ZnO with 2.08% cation-site Hf doping compensated by 2.08% cation-site vacancies in the layered-hexagonal (h-BN-type) phase, layers held planar, fully relaxed, single Zn46HfO48 SQS / r2SCAN+rVV10 (remark: the same calculation in HSE06 missed its lab check) / calculated band gap (counting any defect levels): 1.54 eV
5-layer stack of InSe in AbbA CaaC BccB CaaC AbbA stacking, site order: bottom to top, uppercase = anion / rev-vdW-DF2 with spin-orbit coupling (remark: not checked against measurements) / calculated band gap: 0.51 eV
wurtzite GaN with In on 8.33% of the cation sites, (0001) film at -3% biaxial strain, one quasi-random Ga44In4N48 cell, uniform polarization reversal through the layered hexagonal structure / HSE06 on r2SCAN+rVV10 geometries / calculated band gap (at the transition state): 2.55 eV
Pca21-phase HfO2 with lanthanum on 6.25% of its cation sites, 1.56% of its O sites vacant to compensate and a further 1.56% vacant without compensation, fully relaxed, single Hf30La2O62 SQS / DFT (r2SCAN) (remark: not checked against measurements) / calculated band gap (counting any defect levels): 0.70 eV
AlN in the flat-layer P6_3/mmc-type hexagonal structure (planarity imposed), with Ca on 16.7% and Hf on 16.7% of cation sites, pinned to the wurtzite polymorph's (0001) surface mesh, biaxial in-plane strain of +3%, cation disorder from a single Al32Ca8Hf8N48 SQS / r2SCAN+rVV10 (remark: the same calculation in HSE06 missed its lab check) / calculated band gap (counting any defect levels): 1.18 eV
polar orthorhombic (Pca21) HfO2 with Al on 12.5% of the cation sites and compensating vacancies on 3.12% of the O sites, clamped to the polar phase's (111) plane at 0% biaxial strain, in its own lowest orientation, one quasi-random Hf28Al4O62 cell / DFT (LDA) (remark: not checked against measurements) / calculated band gap (counting any defect levels): 3.81 eV
(001)-oriented anatase TiO2/GeO2 superlattice, 5 + 1 cation planes per period, cell relaxed to zero stress, I-4m2 / HSE06 on r2SCAN+rVV10 geometries (remark: not checked against measurements) / calculated band gap: 3.56 eV
titanium-doped HfO2 in the polar Pca2_1 phase, Ti on 6.25% of cation sites, (001) epitaxial film, biaxial strain of +1%, alloy modelled by one Hf30Ti2O64 SQS, spatially uniform switching by oxygen transit through the metal planes, via Pbcm / HSE06 on r2SCAN+rVV10 geometries / calculated band gap (at the transition state): 4.65 eV